First-principles data

formula & method & remark & ΔH$_{rxn}$ at 298 K [kJ mol⁻¹] \\
\hline
gas-phase ligand-exchange reaction IrCl(CO)3 + SiH2I2 → IrI(CO)3 + SiH2ClI & CCSD(T)//ωB97X-D3(BJ) & not checked against measurements & -52.2 \\